First-principles data

Task: estimate the r²SCAN result for AgFeS2 (space group Pna21).
Answer: modulus of rigidity 16 GPa and Young's modulus 44 GPa

Task: estimate the r2SCAN+rVV10 result for ordered Cd$_{0.5}$Zn$_{0.5}$Te (space group P$\bar{4}$m2).
Answer: magnetization M 0.00 μ_B/atom

Task: estimate the r²SCAN result for Zn$_{4}$Ti$_{3}$Ge$_{3}$O$_{16}$ (space group R32).
Answer: cell volume per atom 11.0 Å3/atom

Q: What does r2SCAN+rVV10 give for MgBe$_{3}$Po$_{2}$Te$_{2}$ (space group P$\bar{4}$m2)?
A: The ρ$_{calc}$ is 5.74 g/cc, the formation energy with respect to competing phases is 43 meV/atom and the cohesive energy is 3.32 eV per atom.

Task: estimate the r²SCAN result for the (010) surface of Be2AsN3 (space group Cmc21).
Answer: surface energy per unit area 1.69 J/m²

Q: What does r²SCAN give for RuOsSi$_{2}$ (space group P2$_{1}$)?
A: The ρ$_{calc}$ is 10.90 g/cc, the formation energy with respect to competing phases is -1 meV/atom and the cohesive energy is 6.46 eV per atom.

Task: estimate the r²SCAN result for the (0001) surface of Au$_{2}$Hf$_{3}$Zr$_{4}$N$_{6}$ (space group R$\bar{3}$m).
Answer: F adsorption energy (r2SCAN) -0.02 eV

Task: estimate the r²SCAN result for BaIrO$_{4}$ (space group P$\bar{1}$) (remark: the magnetic order is undecided).
Answer: magnetization M 0.00 μ_B/atom

Task: estimate the r²SCAN result for SrZn$_{3}$Ti$_{4}$O$_{12}$ (space group Im$\bar{3}$).
Answer: heat of formation -2.81 eV per atom

Q: What does r²SCAN give for Mn3Fe2Si3 (space group P63/mcm)?
A: The heat of formation is -0.37 eV per atom.

Task: estimate the r²SCAN result for the (10$\bar{1}$) surface of bismuth trioxide (space group C2).
Answer: IP 5.18 eV

Q: What does HSE06 give for Li2NH (space group Pnma)?
A: The calculated E$_{g}$ is 4.02 eV.